Computed values

| Crystal | Symmetry | Case | Functional | Result |
|---|---|---|---|---|
| SnGeSi6 | P-42m, no. 111 | Si_Ge^{0} center, 32-atom cell | PBEsol | mean outward relaxation of the nearest neighbours around the defect -0.039 Å; maximum displacement of a host atom from its unrelaxed position 0.039 Å |
| In2Al3P4As | Cm, no. 8 | Cd_In center, 1 in 6 | PBEsol | substitution energy 1.02 eV |